Compound  System  Functional  Remark  Result
bare molybdenum(110)  reaction AlMe3 → AlMe2* + Me* (AlMe3 = trimethylaluminium), 1.12 nm² surface unit cell  r²SCAN+rVV10  this method missed its lab check on barriers; a lower path may exist; a lower, reacted state exists  activation barrier from the adsorbed state 0.10 eV
(100)-oriented Si₀.₅Ge₀.₅ with a 2×1 surface whose dimer atoms each carry one H  etch step (*Ge)(*Si)SiF2 + HF(g) → (*Ge)SiF3 + *SiH (HF breaking the Si-Si back bond; once the site has reacted with 1 HF), at the Si that starts bonded to F at 1.60, F at 1.61, Si at 2.35 and Ge at 2.39 Å, whose 2.35 Å bond breaks, 1.22 nm² cell  HSE06-D3(BJ)//r²SCAN+rVV10 with a CCSD(T) cluster correction  r2SCAN+rVV10 missed its lab check on barriers; one random arrangement of the alloy  activation energy from the adsorbed state 1.87 eV; TS energy relative to isolated reactants 1.64 eV; reverse activation energy 2.93 eV
amorphous HfO₂ surface with an OH density of 6.7 nm⁻²  reaction C4H12NSi* + H2 → C4H13NSi + H* at a full inhibitor layer of bis(dimethylamino)dimethylsilane (bound by SiMe2(NMe2)2 + H* → SiC4H12N* + C2H7N; 1.7 per nm²), 1.19 nm² surface unit cell  HSE06-D3(BJ)//r²SCAN+rVV10  r2SCAN+rVV10 missed its lab check on layers' densities and losses; from a constrained structure, not a true saddle; one patch of a glass that a learned potential made  activation barrier from the adsorbed state 2.74 eV; E_TS relative to the separated reactants 2.65 eV
bare Ir(111)  reaction SiMe3(NMe2) → C5H14NSi* + H* (by C-H scission; SiMe3(NMe2) = (dimethylamino)trimethylsilane), 1.02 nm² cell  optB88-vdW//r²SCAN+rVV10  r2SCAN+rVV10 missed its lab check on barriers  activation barrier from the adsorbed state 0.60 eV; E_TS relative to the separated reactants -0.57 eV
Si(110) surface covered with adsorbed hydrogen  reaction SiHCl3(g) + H* → SiHCl2* + HCl(g) (exchange with a surface group; the two bonds swap partners) at a surface Si atom, surface cell area 1.25 nm²  r²SCAN+rVV10  not checked against measurements  activation energy from the adsorbed state 2.48 eV; E_TS relative to separated reactants 2.21 eV; E_a,rev (from adsorbed products) 1.62 eV; overall energy barrier including desorption (largest rise from any state to a later one) 2.48 eV
H:In₀.₅Ga₀.₅P(001)-2×2  reaction InCH3(g) + H* → InH(CH3)* (insertion in a surface bond) at a surface P atom, one hydrogen bonded to each dimer, in-plane cell area 1.28 nm²  r²SCAN+rVV10  not checked against measurements; one random arrangement of the alloy  activation energy from the adsorbed state 0.73 eV; E_TS relative to separated reactants -0.16 eV; reverse activation energy 1.15 eV
hydroxylated ZrO₂ (monoclinic) (001), 7.5 bridging OH/nm^2  reaction O-HfCl3* + H2O → O-HfCl2(OH)* + HCl (co-reactant's ligand exchange; following O-H* + HfCl4 → O-HfCl3* + HCl; the grafted Hf is bonded to two O and one OH of the surface), surface cell area 1.07 nm²  rev-vdW-DF2//r²SCAN+rVV10  r2SCAN+rVV10 missed its lab check on barriers; a higher saddle may lie on the way; a lower path may exist; other bonds change too; the barrier may be largely the molecule's release from another site  activation energy from the adsorbed state 0.97 eV; E_TS relative to separated reactants -0.13 eV; reverse barrier relative to an intermediate state 0.83 eV; overall energy barrier including desorption (largest rise from any state to a later one) 1.08 eV
Ge(100)-(2×1), with one H on each dimer atom  etch step (*Ge)2(*GeH)GeH + H2O(g) + H2O(g) → (*Ge)(*GeH)GeH(OH) + *GeH + H2O(g) (H2O breaking the Ge-Ge back bond, with a second H2O as the proton's relay), 1.28 nm² cell  r²SCAN+rVV10  this method missed its lab check on barriers  activation energy from the adsorbed state 1.90 eV; TS energy relative to isolated reactants 1.22 eV; E_a,rev (from adsorbed products) 0.94 eV; overall energy barrier (largest increase from any state to a subsequent one, including desorption) 1.90 eV
bare TiN(100) surface  reaction SiMe3Cl → SiC3H9* + Cl* (SiMe3Cl = chlorotrimethylsilane), 1.16 nm² surface unit cell  r²SCAN+rVV10  this method missed its lab check on barriers; its electronic state is in doubt  activation barrier from the adsorbed state 1.03 eV; E_TS relative to the separated reactants 0.33 eV
α-cristobalite SiO2(101) with 4.9 single silanols per nm²  etch step (*O)3Si(OCH3) + HF(g) + H2O(g) → (*O)3SiF + CH3OH(g) + H2O(g) (HF replacing OCH3, with H2O as the proton's relay), 1.63 nm² cell  r²SCAN+rVV10  this method missed its lab check on barriers  activation energy from the adsorbed state 1.15 eV; TS energy relative to isolated reactants -0.27 eV; E_a,rev (from adsorbed products) 1.01 eV; overall energy barrier (largest increase from any state to a subsequent one, including desorption) 1.24 eV
amorphous Al₂O₃ surface with an OH density of 7.2 nm⁻²  reaction C4H7O2* + H* → C3H8 + CO2* at a full inhibitor layer of butanoic acid (bound by nPrCOOH + OH* → C4H7O2* + H2O; 4.5 per nm²), 1.11 nm² surface unit cell  r²SCAN+rVV10  this method missed its lab check on layers' densities and losses; one patch of a glass that a learned potential made; the slab has a lower form  barrier height 2.53 eV
clean tetragonal SrTiO₃(001) with SrO as the outermost layer  etch step CF3I(g) → CF3 (on 1 O and 2 Sr) + I (on 2 Sr) (CF3I breaking its C-I bond), surface unit cell of 1.21 nm²  RPBE//r²SCAN+rVV10  not checked against measurements  activation energy from the adsorbed state 1.94 eV; transition state energy with respect to the separated reactants 1.42 eV; reverse activation energy 4.54 eV
a-Si₃N₄ surface bearing 4.3 NH₂ groups and 4.3 NH groups per nm²  reaction N-H* + HfCp2Cl2 → N-Hf(C5H5)2Cl* + HCl (HfCp2Cl2 = dichlorobis(cyclopentadienyl)hafnium), 1.16 nm² surface unit cell  r²SCAN+rVV10  this method missed its lab check on barriers; its edge-sharing tetrahedra may be unusually reactive; one patch of a glass that a learned potential made; the adsorbed and transition states count from slightly different forms of the surface; the slab has a lower form  activation barrier from the adsorbed state 0.95 eV
otherwise clean Si(001)-2×1 with one Sn atom replacing the atom at the nearest equivalent top site not bonded to the site  reaction H* + H* → H2(g) (recombinative desorption) at neighbouring atoms of two dimers in one row (Si-H and Si-H), surface cell area 2.36 nm²  RPBE//r²SCAN+rVV10  r2SCAN+rVV10 missed its lab check on barriers; a bare dimer is flat rather than buckled in some state  forward activation energy 2.03 eV; E_a,rev (from adsorbed products) 0.12 eV
Ru(0001) with 1.0 F/nm² on the terrace  etch step *Ru + *F → RuF(g) (the Ru is an adatom, and takes F from the terrace), surface unit cell of 1.01 nm²  r²SCAN+rVV10  not checked against measurements; the saddle may be that of another motion  barrier height 0.20 eV; reverse activation barrier relative to the adsorbed products 0.08 eV
bare copper(111)  reaction SiPh(OMe)3 → C9H13O3Si* + H* (by C-H scission; SiPh(OMe)3 = trimethoxy(phenyl)silane), 1.48 nm² surface unit cell  r²SCAN+rVV10  this method missed its lab check on barriers  activation barrier from the adsorbed state 1.57 eV; E_TS relative to the separated reactants 0.04 eV